Calculated properties

Rb3PoF (#221) by PBEsol → electron effective mass 0.19 m₀
C12H12N2Te2 (#2) by LDA → electron effective mass 1.14 m₀